DFT results

crystal	symmetry	method	result
CsCl-type GdAg	Pm-3m	DFT-PBEsol	current weighted mean free path at 300 K 6.9 nm; size of the currents spin polarisation 0.0 %
C14 MgCo2	P63/mmc	DFT-PBEsol	current weighted mean free path at 300 K 14 nm; currents spin polarisation towards the majority 75 %
Sc6InSn	P4/mmm	DFT-PBEsol	current weighted mean free path at 300 K 5.6 nm; currents spin polarisation towards the majority -50 %
EuPb	P4/mmm	DFT-PBEsol	current weighted mean free path at 300 K 7.5 nm; size of the currents spin polarisation 0.0 %
NiPt3	P4/mmm	DFT-PBEsol	current weighted mean free path at 300 K 9.9 nm